trigonal Al2GaIn3N6 (space group P3m1), -1.2% biaxial strain in the (0001) plane / DFT (r2SCAN) / calculated smallest direct gap 0.765 eV
monoclinic NbCrSr2O6 (space group C2/m) / PBEsol+DMFT (remark: not the ground state) / largest lasting moment of a d shell in the paramagnet 2.876 μB / largest instantaneous moment of a d shell 3.035 μB
rhombohedral IrPbF6 (space group R-3) / hybrid DFT (HSE06) (remark: doubtful) / calculated band gap 2.00 eV
rhombohedral V3C2 (space group R-3c) / DFT (r2SCAN) / volume 10.2 Å³/atom
tetragonal ZnAgLi2 (space group P4/mmm), at 6 GPa / vdW-DF2 (remark: doubtful: it relaxed to a cell whose proportions differ from the given one's by over 8%) / density of states within about 0.2 eV of the Fermi level 0.322 states/eV per atom / mean Fermi velocity 8.699 10⁵ m/s
orthorhombic Rh6Lu2YCa3 (space group Cmmm) / DFT (r2SCAN) / mean distance from Lu to its 8 nearest neighbours 2.852 Å
rhombohedral Ge3Si4C7 (space group R3m) / DFT-PBEsol / hole mass (harmonic mean over directions) 0.575 m_e / shear modulus (Hill average) 169.5 GPa / Young's modulus (Hill average) 399.1 GPa / elastic constant C11 453.3 GPa / elastic constant C12 107.5 GPa
monoclinic In2Br4ICl (space group Cm) / HSE06+D3 (remark: without LO-TO splitting) / highest zone-center phonon frequency 239 cm-1
tetragonal Al2InNAs2 (space group I-4m2), +3% biaxial strain in the (001) plane / SCAN+rVV10 / energy relative to the unstrained cell 13.88 meV/atom / mean in-plane stress, positive in tension 3.975 GPa
monoclinic SbS2 (space group C2/m), +1% biaxial strain in the (001) plane, other dimensions held / r2SCAN+rVV10+SOC / calculated smallest direct gap 0.978 eV
SrAuSb (space group Amm2) / hybrid DFT (HSE06) / calculated band gap 0.00 eV
monoclinic ZrBaSi2O7 (space group C2) / rigid-ion Morse (force field) / volume 13.5 Å³/atom